{"formula": "cubic ScCoPtGa(110) slab", "sg": "#216", "case": "6.5 Å thick film", "xc": "GGA-PBEsol", "net magnetization [μ_B/atom]": 0.00}